Ti4CoSi in I422 by WC (remark: doubtful: it includes the strain energy of another functional's geometry) -> E_form -0.46 eV/atom
ZnBa2F6 in No. 164, [0001] axis strained uniaxially by -0.75% by r2SCAN -> total (electronic + ionic) dielectric constant 13.1
PdKCsO2 in No. 12 by TPSS (remark: doubtful: it includes the strain energy of another functional's geometry) -> E_form -0.94 eV/atom
Sc2CuAgS4 in No. 121 by PBEsol -> incompressibility 72 GPa
CsHS (cesium hydrogen sulfide) in No. 11 by WC -> theoretical band-gap energy 3.17 eV
Cs2LaBiTe4 in P2/m by r²SCAN+D4 -> lowest optical-branch frequency at the BZ center (negative for an imaginary mode) 30.68 cm⁻¹, mean clamped-ion dielectric constant 7.180, polarization-averaged long-wavelength refractive index 2.680
AlZn2AgS4 in No. 121 by r2SCAN -> total (electronic + ionic) dielectric constant 8.3
Cu2In4SbAsTe4 in C222 by PBEsol -> E_form -0.18 eV/atom